{"compound": "TMS-capped α-cristobalite SiO2(101) (2.4 OTMS/nm², 2.4 OH/nm²)", "system": "etch step (*O)Si(CH3)3 + HCl(g) → (*O)SiCl(CH3)2 + CH4(g) (HCl replacing CH3), 1.63 nm² surface cell", "method": "rev-vdW-DF2//r2SCAN+rVV10", "remark": "r2SCAN+rVV10 missed its lab check on barriers", "activation energy from the adsorbed state [eV]": 1.74, "transition state energy with respect to the separated reactants [eV]": 1.29, "Ea,rev (from the adsorbed products) [eV]": 2.62, "highest overall barrier between any state and a later state, with the desorption step counted [eV]": 1.74}
{"compound": "Si(110):F (1 F per top Si)", "system": "etch step (*Si)(*SiF)2SiF + MeOH(g) → (*Si)(*SiF)2Si(OCH3) + HF(g) (MeOH replacing F), 1.25 nm² surface cell", "method": "rev-vdW-DF2//r2SCAN+rVV10", "remark": "r2SCAN+rVV10 missed its lab check on barriers", "activation energy from the adsorbed state [eV]": 1.04, "TS energy relative to isolated reactants [eV]": 0.53, "reverse barrier height measured from the adsorbed product state [eV]": 0.41, "maximum energy increase from any state to any later state along the reaction path, counting desorption [eV]": 1.04}